- Cu (space group Fm-3m), in uniaxial strain normal to (110), lateral lattice held: r²SCAN (remark: past the first instability in r2SCAN) length of the most stretched Cu–Cu bond at 33% tensile strain 3.361 Å, length of the most stretched Cu–Cu bond at 36% tensile strain 3.436 Å, length of the most stretched Cu–Cu bond at 39% tensile strain 3.512 Å, length of the most stretched Cu–Cu bond at 42% tensile strain 3.588 Å, length of the most stretched Cu–Cu bond at 45% tensile strain 3.664 Å, length of the most stretched Cu–Cu bond at 48% tensile strain 3.740 Å